{"compound": "F-terminated amorphous SiO2 (4.1 F nm⁻²)", "system": "C atom (bonded to 2 H, O and C; one of 3 alike) of intact adsorbed (3-aminopropyl)triethoxysilane, adsorbate coverage of 0.69 per nm²", "method": "r2SCAN ΔSCF on r2SCAN+rVV10 geometries", "remark": "not checked against measurements; one small patch, and a learned potential made the glass; the surface is metastable, as it has a lower form", "core-level C 1s binding-energy shift (relative to C bonded to 2 H, O and C in gaseous APTES) [eV]": 0.61, "initial-state part of the C 1s shift (relative to C bonded to 2 H, O and C in gaseous APTES) [eV]": 1.17, "final-state (screening) part of the C 1s shift (relative to C bonded to 2 H, O and C in gaseous APTES) [eV]": -0.56}